1. Si(001)-(2×1) slab with the remaining surface sites passivated by hydrogen, band of the antisymmetric Ge-H stretch of GeH3 bonded to Ge (4 modes per cell) at the reacting site after the step Ge2H6(g) → GeH3* + GeH3* (at the two atoms of one dimer (bare Ge and bare Ge)), A_cell = 2.4 nm²: DFT-PBEsol (remark: not checked against measurements; the product may have lower forms; rough, from few k-points) infrared band strength per cell, summed over the two in-plane axes 520 km/mol
2. Q³ α-cristobalite SiO2(101) surface (4.9 SiOH nm⁻²), band of the O-C stretch of CH3 bonded to O (mixed with the Hf-O stretch of O bonded to C and Hf; the highest in wavenumber of 3 such; one mode per cell) at the reacting site after the step O-H* + Hf(OMe)4 → O-Hf(OMe)3* + MeOH, A_cell = 1.6 nm²: r²SCAN+rVV10 (remark: not checked against measurements; the product may have lower forms) infrared intensity I⊥ (per cell, field perpendicular to the surface plane) 170 km/mol